{"formula": "indium phosphide", "case": "Va_P-H_i associate, charge +1, spin 1/2, about Cs symmetry, nucleus: In with 3 P at 2.56 to 2.60 Å, with the most spin", "xc": "PBEsol on HSE06 geometries", "remark": "this charge is never the stable one", "N↑ − N↓ in the atom's Voronoi cell [electrons]": 0.348}
{"formula": "α-Al2O3", "sg": "R-3c", "case": "interstitial Pt, charge -1, spin 1/2, about C1 symmetry, nucleus: Pt with 3 O at 2.15 to 2.24 Å and 4 Al at 2.29 to 2.31 Å, part of the defect and with the most spin", "xc": "DD-PBE0 on HSE06 geometries", "remark": "this charge is never the stable one", "N↑ − N↓ in the atom's Voronoi cell [electrons]": 0.220}
{"formula": "monoclinic hafnium oxide", "sg": "P21/c", "case": "Al_Hf-Ta_Hf associate, charge +1, spin 1/2, about C1 symmetry, nucleus: Al with 6 O at 1.84 to 2.10 Å, part of the defect, 2.08 Å from the atom with the most spin", "xc": "DD-PBE0 on HSE06 geometries", "remark": "a lower, rearranged state exists", "N↑ − N↓ in the atom's Voronoi cell [electrons]": -0.008}
{"formula": "aluminum nitride", "case": "B_Al-C_N associate, charge +2, spin 1/2, about Cs symmetry, nucleus: N with 1 B at 1.51 Å and 3 Al at 1.92 to 2.00 Å, 2.57 Å from the atom with the most spin, mean of 2 alike", "xc": "r2SCAN on HSE06 geometries", "N↑ − N↓ in the atom's Voronoi cell [electrons]": 0.027}
{"formula": "C", "sg": "Fd-3m", "case": "Hf on C's site, charge -1, spin 1/2, about D2d symmetry, nucleus: C with 4 C at 1.54 Å, 5.28 Å from the atom with the most spin, mean of 8 alike", "xc": "r2SCAN on HSE06 geometries", "N↑ − N↓ in the atom's Voronoi cell [electrons]": 0.003}
{"formula": "gallium phosphide", "case": "N_P-O_P associate, charge 0, spin 1/2, about Cs symmetry, nucleus: P with 4 Ga at 2.35 to 2.43 Å, 2.43 Å from the atom with the most spin, mean of 2 alike", "xc": "DD-PBE0 on HSE06 geometries", "N↑ − N↓ in the atom's Voronoi cell [electrons]": 0.070}
{"formula": "germanium", "case": "H_i center, at the measured lattice, charge 0, spin 1/2, about D3d symmetry, nucleus: Ge with 4 Ge at 2.45 Å, 4.02 Å from the atom with the most spin, mean of 12 alike", "xc": "PBEsol on HSE06 geometries", "remark": "this charge is never the stable one; probably depends on the cell's size", "N↑ − N↓ in the atom's Voronoi cell [electrons]": 0.004}
{"formula": "diamond cubic Si", "sg": "Fd-3m", "case": "Pt on Si's site next to Zn on Si's site, charge -1, spin 1/2, about Cs symmetry, nucleus: Si with 4 Si at 2.36 Å, 5.99 Å from the atom with the most spin, mean of 2 alike", "xc": "PBEsol on HSE06 geometries", "remark": "sensitive to the k-mesh", "N↑ − N↓ in the atom's Voronoi cell [electrons]": 0.010}
{"formula": "magnesium oxide", "case": "vanadium substitutional on Mg, charge 0, spin 3/2, about Oh symmetry, nucleus: V with 6 O at 2.14 Å, part of the defect and with the most spin", "xc": "HSE06", "N↑ − N↓ in the atom's Voronoi cell [electrons]": 2.673, "s-projected spin magnetization within the atom's PAW sphere [electrons]": 0.015, "spin-up minus spin-down p occupation in the atom's PAW sphere [electrons]": 0.017, "d-orbital spin population in the atom's PAW sphere [electrons]": 2.593}
{"formula": "HZO", "sg": "Pc", "case": "Pt_Hf center, polar orthorhombic phase, Hf and Zr in alternate (001) planes, charge -3, spin 1/2, about C1 symmetry, nucleus: Hf with 7 O at 1.99 to 2.29 Å, 3.21 Å from the atom with the most spin", "xc": "PBEsol on HSE06 geometries", "remark": "this charge is never the stable one", "N↑ − N↓ in the atom's Voronoi cell [electrons]": -0.003}
{"formula": "4H-silicon carbide", "case": "O_C-Ti_Si associate, 4H polytype, charge -1, spin 1/2, on the hexagonal site of C and the quasi-cubic site of Si, about Cs symmetry, nucleus: Si with 3 C at 1.88 to 1.93 Å and 1 Ti at 2.61 Å, 2.61 Å from the atom with the most spin", "xc": "PBEsol on HSE06 geometries", "N↑ − N↓ in the atom's Voronoi cell [electrons]": 0.030}
{"formula": "monoclinic zirconia", "case": "Ir_Zr center, charge +1, spin 1, about C1 symmetry, nucleus: Zr with 7 O at 2.04 to 2.27 Å, 3.21 Å from the atom with the most spin", "xc": "HSE06", "remark": "the ground state is unsure", "N↑ − N↓ in the atom's Voronoi cell [electrons]": 0.002, "s-projected spin magnetization within the atom's PAW sphere [electrons]": 0.003, "spin-up minus spin-down p occupation in the atom's PAW sphere [electrons]": 0.001, "d-orbital spin population in the atom's PAW sphere [electrons]": -0.001}
{"formula": "gallium arsenide", "case": "Zn_Ga-Va_As associate, charge +1, spin 1/2, about Cs symmetry, nucleus: As with 4 Ga at 2.45 to 2.46 Å, 6.19 Å from the atom with the most spin", "xc": "PBEsol on HSE06 geometries", "remark": "this charge is never the stable one", "N↑ − N↓ in the atom's Voronoi cell [electrons]": 0.013}
{"formula": "β-silicon nitride", "sg": "P63/m", "case": "C_N-Si_N associate, charge +1, spin 1/2, on the N site with 3 Si at a mean 1.73 Å and the N site with 3 Si at a mean 1.73 Å, about C1 symmetry, nucleus: Si with 3 N at 1.71 to 1.72 Å and 1 Si at 2.21 Å, 2.21 Å from the atom with the most spin", "xc": "HSE06", "remark": "this charge is never the stable one", "N↑ − N↓ in the atom's Voronoi cell [electrons]": 0.031, "s-projected spin magnetization within the atom's PAW sphere [electrons]": 0.002, "spin-up minus spin-down p occupation in the atom's PAW sphere [electrons]": 0.011, "d-orbital spin population in the atom's PAW sphere [electrons]": 0.005}
{"formula": "low quartz (silica)", "case": "Te_O center, charge +1, spin 1/2, about C1 symmetry, nucleus: Si with 3 O at 1.59 to 1.60 Å and 1 Te at 2.47 Å, 2.47 Å from the atom with the most spin, mean of 2 alike", "xc": "PBEsol on HSE06 geometries", "N↑ − N↓ in the atom's Voronoi cell [electrons]": 0.005}
{"formula": "rutile germanium dioxide", "sg": "P42/mnm", "case": "N_O-Va_O associate, charge 0, spin 1/2, about C2v symmetry, nucleus: Ge with 5 O at 1.83 to 1.87 Å, with the most spin", "xc": "DD-PBE0 on HSE06 geometries", "remark": "this charge is never the stable one", "N↑ − N↓ in the atom's Voronoi cell [electrons]": 0.193}
{"formula": "hexagonal lanthanum oxide", "sg": "P-3m1", "case": "Y_La-Y_La associate, charge +1, spin 1/2, about Cs symmetry, nucleus: La with 7 O at 2.33 to 2.93 Å, 2.93 Å from the atom with the most spin", "xc": "DD-PBE0 on HSE06 geometries", "N↑ − N↓ in the atom's Voronoi cell [electrons]": -0.001}
{"formula": "zinc-blende SiGe", "case": "Ta_Si center, an ordered alloy, charge 0, spin 1/2, about D2d symmetry, nucleus: Si with 4 Ge at 2.40 Å, 3.95 Å from the atom with the most spin, mean of 4 alike", "xc": "DD-PBE0 on HSE06 geometries", "N↑ − N↓ in the atom's Voronoi cell [electrons]": -0.001}
{"formula": "C-type yttrium oxide", "case": "O_i-O_i associate, charge -1, spin 1/2, about C1 symmetry, nucleus: Y with 7 O at 2.22 to 2.47 Å, 2.31 Å from the atom with the most spin", "xc": "DD-PBE0 on HSE06 geometries", "remark": "this charge is never the stable one", "N↑ − N↓ in the atom's Voronoi cell [electrons]": 0.009}
{"formula": "rutile SnO2", "sg": "P42/mnm", "case": "F on O's site next to Ga on Sn's site, charge +1, spin 1/2, about Cs symmetry, nucleus: Sn with 6 O at 2.05 to 2.10 Å, 4.71 Å from the atom with the most spin, mean of 2 alike", "xc": "DD-PBE0 on HSE06 geometries", "N↑ − N↓ in the atom's Voronoi cell [electrons]": 0.000}
{"formula": "zircon (ZrSiO4)", "case": "La_Zr-Va_O associate, charge 0, spin 1/2, about Cs symmetry, nucleus: O with 1 Si at 1.63 Å and 2 Zr at 2.13 to 2.34 Å, 3.3 Å from the atom with the most spin, mean of 2 alike", "xc": "r2SCAN on HSE06 geometries", "remark": "this charge is never the stable one", "N↑ − N↓ in the atom's Voronoi cell [electrons]": 0.021}
{"formula": "beta-gallium oxide", "sg": "C2/m", "case": "Fe_Ga-Li_Ga associate, charge -1, spin 2, on the Ga site with 4 O at a mean 1.84 Å and the Ga site with 6 O at a mean 2.00 Å, about C1 symmetry, nucleus: Fe with 6 O at 1.70 to 2.12 Å, part of the defect and with the most spin", "xc": "HSE06", "N↑ − N↓ in the atom's Voronoi cell [electrons]": 3.555, "s-projected spin magnetization within the atom's PAW sphere [electrons]": 0.011, "spin-up minus spin-down p occupation in the atom's PAW sphere [electrons]": 0.013, "d-orbital spin population in the atom's PAW sphere [electrons]": 3.490}
{"formula": "tetragonal strontium titanate", "case": "Mn_Ti center, charge 0, spin 3/2, about C1 symmetry, nucleus: Mn with 6 O at 1.86 to 1.96 Å, part of the defect and with the most spin", "xc": "r2SCAN on HSE06 geometries", "remark": "some of the distortion may be the host's own; its structure isn't quite that of the measured centre", "N↑ − N↓ in the atom's Voronoi cell [electrons]": 2.742}